Computed values

Formula, Space group, Theory, Result
Zn4V2O9, "P21, #4", r2SCAN+U, electronic part of the relative permittivity (ε_el) 4.26; frequency of the lowest-lying optical mode 58 cm-1; highest zone-centre vibrational frequency including the LO shift 987 cm-1; maximum refractive index n over all polarization directions 2.09; largest principal value of Z*(V) 4.41 e
ordered Mg0.75Cd0.25S, "P-43m, #215", HSEsol, electronic part of the relative permittivity (ε_el) 4.14; minimum optical phonon frequency at q = 0 83 cm-1; highest zone-centre vibrational frequency including the LO shift 417 cm-1
double perovskite strontium copper tellurate, -, "HSE06, on the structure from r2SCAN+U", electronic part of the relative permittivity (ε_el) 3.92
CaGeO3 wollastonite, P-1, r2SCANh, electronic part of the relative permittivity (ε_el) 2.85; minimum optical phonon frequency at q = 0 64 cm-1; highest zone-centre vibrational frequency including the LO shift 977 cm-1
Al5Sb3Te3, "Cm, #8", r2SCAN, electronic part of the relative permittivity (ε_el) 8.82; minimum optical phonon frequency at q = 0 50 cm-1; highest zone-centre vibrational frequency including the LO shift 353 cm-1; mean wavenumber of the polar vibrational modes 225 cm-1
K2CdSnO4, "C2, #5", r2SCAN, electronic part of the relative permittivity (ε_el) 3.30; minimum optical phonon frequency at q = 0 103 cm-1; highest zone-centre vibrational frequency including the LO shift 688 cm-1; mean wavenumber of the polar vibrational modes 140 cm-1
Bi12HfO20, "I23, #197", r2SCANh, electronic part of the relative permittivity (ε_el) 5.37; minimum optical phonon frequency at q = 0 40 cm-1; highest zone-centre vibrational frequency including the LO shift 705 cm-1
ordered K0.8Na0.2TaO3, "Pmm2, #25", r2SCANh, electronic part of the relative permittivity (ε_el) 4.53; minimum optical phonon frequency at q = 0 -31 cm-1; highest zone-centre vibrational frequency including the LO shift 932 cm-1